{"formula": "La2AlNiO6", "sg": "C2/m", "xc": "DFT-r2SCAN", "formation enthalpy [eV per atom]": -3.0}
{"formula": "Ga₃P₂As", "sg": "Pmm2", "xc": "AM05", "remark": "doubtful: it includes the strain energy of another functional's geometry", "formation enthalpy [eV per atom]": -0.4}
{"formula": "Ga3SbNAs3", "sg": "Amm2", "xc": "BEEF-vdW", "formation enthalpy [eV per atom]": 0.1}
{"formula": "In₂Ga₂AlSb₅", "sg": "Imm2", "xc": "DFT-HSE06", "formation enthalpy [eV per atom]": -0.2}